Q: What does DFT-r2SCAN give for monoclinic Cr2Rh5 (001) [#15] (16.9 Å film) (remark: doubtful)?
A: The mean distance to the closest neighbouring atom is 2.567 angstrom, the extent of the slab's atomic coordinates along the surface normal is 16.65 angstrom and the separation of the closest pair of atoms is 2.477 angstrom.

Q: What does DFT-HSE06 give for a neutral N interstitial in tetragonal Ni2RuSc5 [#140] (32-atom cell, from the pure elements) (remark: doubtful: it includes the strain energy of another functional's geometry)?
A: The formation energy is -2.3 eV.

Q: What does DFT-r2SCAN give for monoclinic CNb6P2 [#12]?
A: The lattice constant a is 10.45 angstrom, the cell parameter along the b axis is 3.348 angstrom and the cell parameter along the c axis is 7.822 angstrom.

Task: estimate the DFT-PBEsol result for a neutral Co vacancy in CoPt4 [I4/mmm] (25-atom cell, Co-rich).
Answer: formation energy 1.5 eV

Q: What does PBEsol+DMFT give for a Co-on-Mo substitution in 2H-MoSe2 (1 in 8)?
A: The long-time d-shell moment in the paramagnet (maximum over sites) is 0.529 Bohr magnetons and the maximum equal-time d-shell moment is 1.780 Bohr magnetons.

Task: estimate the DFT-HSE06 result for orthorhombic N3TaZr (100) [#62] (11.4 Å film).
Answer: E_vac − E_VBM 6.1 eV

Q: What does optB88-vdW give for a neutral Ti antisite on the Ta site in tetragonal C4NbTa2Ti [#123] (32-atom cell)?
A: The N(E) within ~0.4 eV of EF is 0.324 states/eV per atom.

Q: What does DFT-r2SCAN give for an In-on-Si substitution in trigonal AlCo2Si2 [#164] (1 in 18)?
A: The N(E) within ~0.4 eV of EF is 0.366 states/eV per atom.

Task: estimate the HSE12 result for a Gd-on-Y substitution (6-fold site) in hexagonal InN2Y3 [#194] (1 in 18).
Answer: N(E) within ~0.4 eV of EF 0.260 states/eV per atom, degree of spin polarisation around EF -0.10 %, total magnetic moment per cell 7.432 Bohr magnetons and maximum site-projected spin moment 7.020 Bohr magnetons

Q: What does DFT-PBEsol give for an ultrathin sheet of orthorhombic ClSSc [#59] (3 layers)?
A: The calculated lowest direct band-gap energy E_dir is 1.985 eV.

Task: estimate the DFT-HSE06 result for tetragonal CuFe4Hf5 (110) [#123] (8.7 Å film) (remark: doubtful).
Answer: degree of spin polarisation around EF -6.81 %

Q: What does PBEsol+DMFT give for a neutral W vacancy in WPt2Ni2 [C2/m] (30-atom cell)?
A: The long-time d-shell moment in the paramagnet (maximum over sites) is 0.233 Bohr magnetons and the maximum equal-time d-shell moment is 1.053 Bohr magnetons.

Task: estimate the DFT-HSE06 result for tetragonal CrN5Ti2Zr2 (110) [#139] (6.6 Å film).
Answer: electron work function 2.6 eV

Task: estimate the r2SCAN+rVV10 result for monoclinic AlCrSe3 [#11] (remark: doubtful).
Answer: calculated VBM–CBM gap 1.1 eV

Q: What does DFT-r2SCAN give for a Na-on-Sr substitution in tetragonal perovskite HfO3Sr (1 in 6) (remark: doubtful: the cell, or its vacuum, may be too small for this result)?
A: The average distance from the impurity site to the 8 nearest atoms is 2.782 angstrom.

Q: What does r2SCAN+SOC give for the (010) surface of CdHg2S2Se [Cmc21] (3.6 Å film) (remark: doubtful: it includes the strain energy of another functional's geometry)?
A: The γ_surf is 0.2 J m⁻².

Q: What does DFT-r2SCAN give for a neutral Au vacancy (site 1 of 2) in Ba2Au3Cu [Fmmm] (36-atom cell)?
A: The N(E) within ~0.4 eV of EF is 0.398 states/eV per atom.

Q: What does DFT-r2SCAN give for a neutral Hf vacancy in Ti2Hf2MoC5 [R-3m] (40-atom cell)?
A: The average outward displacement of the defect's nearest neighbors is 0.040 angstrom and the largest displacement magnitude among host-lattice atoms is 0.102 angstrom.

Task: estimate the DFT-PBEsol result for orthorhombic N2NbV (100) [#44] (7.1 Å film).
Answer: γ_surf 3.2 J m⁻²

Q: What does DFT-r2SCAN give for orthorhombic NbTa5W6 (001) [#71] (6.8 Å film)?
A: The mean distance to the closest neighbouring atom is 2.761 angstrom, the extent of the slab's atomic coordinates along the surface normal is 4.525 angstrom and the separation of the closest pair of atoms is 2.751 angstrom.

Task: estimate the DFT-HSE06 result for an ultrathin sheet of CoITe.
Answer: E_vac − E_VBM 5.3 eV

Task: estimate the r2SCAN+SOC result for Co substituting for Sn in Ta3Sn [Pm-3n] (6.25% Co).
Answer: N(E) within ~0.4 eV of EF 0.928 states/eV per atom

Q: What does SOGGA11 give for a neutral Sc-on-Pt antisite in Sc5PtPd2 [Fmmm] (32-atom cell, from the pure elements) (remark: doubtful: it includes the strain energy of another functional's geometry)?
A: The formation energy is 4.2 eV.

Task: estimate the DFT-PBEsol result for a Re-on-Nb substitution in fergusonite GdNbO4 (25% Re).
Answer: lattice constant a 6.983 angstrom, cell parameter along the b axis 11.01 angstrom, cell parameter along the c axis 5.062 angstrom, average distance from the impurity site to the 4 nearest atoms 1.888 angstrom and atomic volume change ΔΩ/Ω0 -0.557 %